compound & space group & system & theory & elastic strain energy [meV per atom] & mean biaxial stress (tension positive) [GPa] \\
\hline
AlGa2N2P & Imm2 & +1% biaxial strain in the (010) plane & PET-MAD-S 1.6 (machine-learned potential) & 2.399 & 2.817 \\